Simulation summary

amorphous In-Zn oxide (In:Zn = 1:2), Zn atom (bonded to 4 O; 3.88 Å from the defect) at interstitial H (charge -1; as H on metal; nearest metals In at 1.8 Å, Zn at 1.9 Å, Zn at 2.1 Å, In at 2.9 Å and In at 2.9 Å) by r2SCAN meta-GGA (remark: not checked against measurements; a learned potential made the glass; usually not the lowest form at this charge; without the cell's charged background, about 0.2 eV higher per unit of positive charge; with the core hole its sign may differ) → initial-state zinc 1s core-electron binding energy minus its mean value in the film without defects 0.00 eV, initial-state zinc 1s core-electron binding energy minus that of the same atom without the defect -0.14 eV